{"formula": "CrFe2", "sg": "Fmmm, no. 69", "case": "-0.5% biaxial strain in the (001) plane", "xc": "MEAM (force field)", "energy relative to the unstrained structure [meV per atom]": 0.666, "average in-plane stress (tensile positive) [GPa]": -1.831}